Computed values

[r2SCAN ΔSCF on r2SCAN+rVV10 geometries] hydroxylated alpha-phase Al2O3 (0001) with 15.3 × 10¹⁴ bridging OH groups per cm², N atom (bonded to H, and to O of the surface; accepting 2 H bonds from O) of intact adsorbed NH, adsorption density 0.73 nm⁻² (remark: at best metastable, as a reacted form is lower; less sure, as electrons probably drifted into a level that the hole pulls down): binding energy Eb of the nitrogen 1s level with respect to the vacuum level of the surface without adsorbates (calibrated to one measured line) = 402.20 eV
[r2SCAN with half a core hole] low-density a-InGaZnO4 model with ρ = 4.75 g·cm⁻³, O atom (neighbours Zn at 1.95 Å (which has 4 O), Zn at 2.00 Å (4 O), Zn at 2.05 Å (4 O), In at 2.06 Å (6 O)), defect-free quenched configuration #3, spectral broadening 1 eV, measured ZnO peak used as the energy calibration standard (remark: such values missed their lab check; a learned potential made the glass): rising-edge energy at 0.25 Mb in the O K-edge absorption spectrum = 531.84 eV, centre of gravity of the oxygen K-edge X-ray absorption spectrum over 528–548 eV = 539.12 eV, O K-edge NEXAFS peak position (1st of 5) = 534.0 eV, O K-edge NEXAFS peak energy (2nd peak out of 5) = 537.4 eV, hν at O K-edge XAS peak 3 of 5 = 540.1 eV, energy position of peak 4 of 5 in the O K-edge X-ray absorption near-edge structure = 543.0 eV